Simulation summary

DFT (r2SCAN) predicts that MgS2 (R-3m, no. 166) (started as C2/m) has a wavenumber of the lowest-lying optical phonon at the Brillouin zone centre (negative if imaginary) of 167.5 1/cm, a mean electronic dielectric constant ε∞ of 5.382 and a direction-averaged n(0) of 2.320.

DFT-PBEsol gives NbAs (I41md) (-1% biaxial strain in the (001) plane) a wavenumber of the lowest-lying optical phonon at the Brillouin zone centre (negative if imaginary) of 148.8 1/cm.

MACE-MPA-0 (machine-learned potential) gives Nb2CAl MAX phase a wavenumber of the lowest-lying optical phonon at the Brillouin zone centre (negative if imaginary) of 72.46 1/cm.

DFT-PBE predicts that In4SbP3 (P-43m, no. 215) has a wavenumber of the lowest-lying optical phonon at the Brillouin zone centre (negative if imaginary) of 53.87 1/cm.

optB88-vdW predicts that ReMoS2Se2 (P-6m2, no. 187) has a wavenumber of the lowest-lying optical phonon at the Brillouin zone centre (negative if imaginary) of 27.91 1/cm.

SevenNet-l3i5+D3(BJ) (machine-learned potential) gives Ge3As4 (I-43d, no. 220) (-1.6% biaxial strain in the (001) plane) a wavenumber of the lowest-lying optical phonon at the Brillouin zone centre (negative if imaginary) of 18.93 1/cm.

DFT-PBE predicts that PtPd (P4/mmm, no. 123) (on the lattice of NiPt) has a wavenumber of the lowest-lying optical phonon at the Brillouin zone centre (negative if imaginary) of 203.8 1/cm.

MACE-MPA-0 (machine-learned potential) predicts that L12 MnNi3 has a wavenumber of the lowest-lying optical phonon at the Brillouin zone centre (negative if imaginary) of 192.2 1/cm.

LAK predicts that a sheet of WTe2 has a wavenumber of the lowest-lying optical phonon at the Brillouin zone centre (negative if imaginary) of 120.7 1/cm.

DFT (LDA) gives Ge3Si (P-3m1, no. 164) (-1% biaxial strain in the (11-20) plane) a wavenumber of the lowest-lying optical phonon at the Brillouin zone centre (negative if imaginary) of 48.64 1/cm.

DFT-PBEsol predicts that TiHfSr2O6 (Amm2, no. 38) has a wavenumber of the lowest-lying optical phonon at the Brillouin zone centre (negative if imaginary) of 72.93 1/cm, a mean electronic dielectric constant ε∞ of 4.920 and a direction-averaged n(0) of 2.218.

MACE-MPA-0 (machine-learned potential) predicts that GeTiO3 (Amm2) has a wavenumber of the lowest-lying optical phonon at the Brillouin zone centre (negative if imaginary) of -204.4 1/cm.

PET-OMat-S (machine-learned potential) gives Ga4Pd4ZrSr (P4mm, no. 99) a wavenumber of the lowest-lying optical phonon at the Brillouin zone centre (negative if imaginary) of 26.31 1/cm.

PET-OMat-S (machine-learned potential) predicts that InCoTeSe (P3m1) has a wavenumber of the lowest-lying optical phonon at the Brillouin zone centre (negative if imaginary) of 42.25 1/cm.

PET-MAD-S 1.6 (machine-learned potential) gives Al2In2As3Sb (Pm, no. 6) a wavenumber of the lowest-lying optical phonon at the Brillouin zone centre (negative if imaginary) of 52.71 1/cm.

MACE-MPA-0 (machine-learned potential) gives ScCrF5 (Immm, no. 71) a wavenumber of the lowest-lying optical phonon at the Brillouin zone centre (negative if imaginary) of -166.4 1/cm.

PET-OMat-S (machine-learned potential) predicts that Ga2In2NAs3 (Pm, no. 6) has a wavenumber of the lowest-lying optical phonon at the Brillouin zone centre (negative if imaginary) of 38.00 1/cm.

PBE+D3(BJ) predicts that HgMgI4 (P-4m2, no. 115) (-1.5% biaxial strain in the (001) plane) has a wavenumber of the lowest-lying optical phonon at the Brillouin zone centre (negative if imaginary) of 14.13 1/cm.

DFT-PBEsol predicts that VNbO4 (P-4m2) has a wavenumber of the lowest-lying optical phonon at the Brillouin zone centre (negative if imaginary) of -150.5 1/cm.

DFT (r2SCAN) predicts that Al2Sc3N5 (I4/mmm, no. 139) has a wavenumber of the lowest-lying optical phonon at the Brillouin zone centre (negative if imaginary) of 97.78 1/cm.

PET-OMat-S (machine-learned potential) gives RuNi (P4/mmm, no. 123) a wavenumber of the lowest-lying optical phonon at the Brillouin zone centre (negative if imaginary) of 180.5 1/cm.

SevenNet-0 (machine-learned potential) gives Al6P5As (R3, no. 146) a wavenumber of the lowest-lying optical phonon at the Brillouin zone centre (negative if imaginary) of 102.4 1/cm.

PET-OMat-S (machine-learned potential) predicts that cubic BaTiO3 (Pm-3m) (-2% biaxial strain in the (001) plane) has a wavenumber of the lowest-lying optical phonon at the Brillouin zone centre (negative if imaginary) of -281.6 1/cm.

PET-OMat-S (machine-learned potential) predicts that Ru3ZrC (Pm-3m, no. 221) has a wavenumber of the lowest-lying optical phonon at the Brillouin zone centre (negative if imaginary) of 155.2 1/cm.

DFT-PBEsol predicts that anatase-type ZrO2 (I41/amd, no. 141) has a wavenumber of the lowest-lying optical phonon at the Brillouin zone centre (negative if imaginary) of 125.8 1/cm, a mean electronic dielectric constant ε∞ of 4.476, a direction-averaged n(0) of 2.116 and a double refraction (ne − no) of -0.048. Experimentally, ZrO2 (phase not stated) has an electronic permittivity of 4.8 (refractive index squared), a refractive index of 2.13 and a size of the birefringence of 0.07.

SevenNet-l3i5 (machine-learned potential) predicts that Au2CaSi2 (I4/mmm, no. 139) has a wavenumber of the lowest-lying optical phonon at the Brillouin zone centre (negative if imaginary) of 41.77 1/cm.

MACE-MPA-0 (machine-learned potential) predicts that Al2GaAsSb2 (Imm2, no. 44) has a wavenumber of the lowest-lying optical phonon at the Brillouin zone centre (negative if imaginary) of 68.71 1/cm.

PET-OMat-S (machine-learned potential) predicts that Ta2SnCGe2 (I-4m2, no. 119) has a wavenumber of the lowest-lying optical phonon at the Brillouin zone centre (negative if imaginary) of 38.16 1/cm.

CHGNet 0.3.0 (machine-learned potential) gives NbFeCa2O6 (P4/mmm, no. 123) a wavenumber of the lowest-lying optical phonon at the Brillouin zone centre (negative if imaginary) of -159.6 1/cm.

DFT (LDA) gives a sheet of MgZnPI (+1% uniaxial strain in its plane, at right angles to a shortest lattice vector) a wavenumber of the lowest-lying optical phonon at the Brillouin zone centre (negative if imaginary) of 28.07 1/cm.

MACE-MPA-0 (machine-learned potential) gives Ba4Sb3 (I-43d) a wavenumber of the lowest-lying optical phonon at the Brillouin zone centre (negative if imaginary) of 17.42 1/cm.

GFN1-xTB (tight binding) gives MoWS2Se2 (P3m1, no. 156) (-2% biaxial strain in the (0001) plane) a wavenumber of the lowest-lying optical phonon at the Brillouin zone centre (negative if imaginary) of 15.46 1/cm.